Simulation summary

PET-MAD-S 1.6 (machine-learned potential) run on orthorhombic Ti2Ir2Rh3Pt (space group No. 69) finished: volume = 14 Å³/atom
PET-OMat-S (machine-learned potential) run on Ba2CoGa (space group R3m) finished: volume = 36 Å³/atom
DFT-PBEsol run on tetragonal VRu2Zn (space group No. 123), -1.5% [110] uniaxial strain finished: volume = 13 Å³/atom
DFT-r2SCAN run on orthorhombic Bi2O2S (space group No. 58), -0.5% [001] uniaxial strain finished: volume = 18 Å³/atom
DFT (LDA) run on BAl2P2As (space group P3m1) finished: volume = 18 Å³/atom
DFT-HSE06 run on orthorhombic V3W2 (space group No. 69) finished: volume = 14 Å³/atom
SevenNet-0 (machine-learned potential) run on trigonal Zr2C (space group No. 162) finished: volume = 17 Å³/atom
DFT-r2SCAN run on hexagonal Ni3CuSn2 (space group No. 191) finished: volume = 16 Å³/atom
DFT-HSE06 run on CsAlSe3 (space group Cc) finished: volume = 35 Å³/atom
DFT-PBEsol run on rhombohedral K4SeTe (space group No. 166) finished: volume = 40 Å³/atom
SevenNet-0 (machine-learned potential) run on SrNbNO2 (space group I4cm) finished: volume = 14 Å³/atom
SG4 run on hexagonal SrLi2Al3 (space group No. 191) finished: volume = 20 Å³/atom